DFT results

Formula & Space group & System & Theory & Compression modulus [GPa] \\
\hline
Ga2 Rh1 & #225 & constrained to the RhSn2 lattice & DFT-PBEsol & 21 \\
Ni5 Pd3 & #123 & - & EAM (force field) & 151 \\
Ag1 Cu1 Ga2 Se4 & #1 & - & PET-OMAD-S (machine-learned potential) & 59 \\
Ti5Ru4Al & P4/mmm & - & DFT-r2SCAN & 197 \\
Bi2 Se4 Sr3 Te2 & #166 & - & r2SCAN+D3(BJ) & 36 \\
F1 I1 Rb1 & #139 & - & DFT-r2SCAN & 21 \\
Cl6 Mg1 Sn1 & #149 & - & DFT-PBEsol & 35 \\
Al1 H6 Sm1 & #166 & - & PET-OMat-S (machine-learned potential) & 72 \\
Cd4 S1 Se3 & #156 & - & PET-OMat-S (machine-learned potential) & 47 \\
InZrCu4 & F-43m & - & PET-OMAD-S (machine-learned potential) & 128 \\
C1 Ga2 S1 & #122 & constrained to the Al2CS lattice & SevenNet-l3i5 (machine-learned potential) & 111 \\
Ag1 Al3 Co1 Pt1 & #139 & - & DFT-PBEsol & 148 \\
Ta2Ni2AlIn & P-4m2 & on the lattice of Ta2Pt2AlIn & DFT-PBEsol & 83 \\
BeSnPBi & Cc & - & DFT-PBEsol & 59 \\
Fe2 In1 & #164 & - & DFT-r2SCAN & 130 \\
As1 Hf4 Ni1 & #124 & - & DFT-PBEsol & 142 \\